Simulation summary

Task: estimate the r2SCAN+rVV10 result for the reaction O-Cu(acac)* + H2 → O-CuH* + Hacac (co-reactant's ligand exchange; following O-H* + Cu(acac)2 → O-Cu(acac)* + Hacac; the grafted Cu is bonded to one O of the surface) on α-cristobalite SiO2(101) with 4.9 single silanols per nm² (1.63 nm² cell).
Answer: d(H–O) at the TS (bond formed) 1.47 angstrom, d(Cu–H) at the TS (bond formed) 1.65 angstrom, d(H–H) at the TS (bond cleaved) 0.88 angstrom, transition-state interatomic distance of the Cu–O bond broken in the reaction, smaller of two values 1.91 angstrom, R(Cu-O) in the transition-state geometry, longer of the two bonds broken 2.77 angstrom and lower bound on the imaginary vibrational wavenumber of the transition state 462 cm^-1

Task: estimate the r2SCAN+rVV10 result for the reaction H2O → OH* + H* (dissociative adsorption) on uncovered Ti(0001) surface (A = 1.19 nm² per surface cell) (remark: r2SCAN+rVV10's magnetism here may be an artefact).
Answer: TS bond length of the H–O bond that is cleaved 1.07 angstrom and lower bound on the imaginary vibrational wavenumber of the transition state 323 cm^-1